1. InGa$_{2}$N$_{3}$ (Imm2), start: HSE06: GW (G₀W₀@HSE06) calculated band gap 2.34 eV
2. Sc2HfC2 (P-3m1): r2SCAN+D4 shear modulus G 71 GPa, elastic modulus 176 GPa
3. Mg$_{4}$B$_{2}$O$_{3}$ (P$\bar{3}$m1): r2SCAN, from the optical spectrum conduction-electron plasma energy 2.38 eV
4. Lu$_{3}$Fe$_{2}$Si$_{3}$ (Cmcm): r2SCAN shear modulus G 83 GPa, elastic modulus 196 GPa
5. LiAlGe$_{2}$Si$_{5}$As$_{2}$ (C2/m): r2SCAN E$_{f}$ -0.19 eV/atom
6. Na$_{9}$Li$_{3}$Fe$_{6}$(PO$_{4}$)$_{8}$ (R3): r2SCAN+U shear modulus G 26 GPa, elastic modulus 62 GPa
7. GaRuO$_{4}$ (Cmmm): r2SCAN calculated band gap 0.00 eV
8. YTc$_{4}$Si (Cmcm): r2SCAN+rVV10 net magnetization 0.00 μB per atom
9. Ti$_{4}$Zn$_{2}$O (C2/m): r2SCAN ρ$_{calc}$ 5.67 g/cm^3, energy above the convex hull of competing phases 41 meV per atom, cohesive energy E$_{c}$ 4.46 eV/atom, total DOS at the Fermi energy 0.74 per eV per atom
10. Fe$_{2}$OF$_{3}$ (Amm2): r2SCAN+U shear modulus G 47 GPa, elastic modulus 126 GPa
11. La$_{2}$ScO$_{3}$ (Immm): PBEsol ρ$_{calc}$ 6.61 g/cm^3, energy above the convex hull of competing phases 67 meV per atom, total DOS at the Fermi energy 0.36 per eV per atom
12. GaSe (gallium selenide) (Pnnm): r2SCANh net magnetization 0.00 μB per atom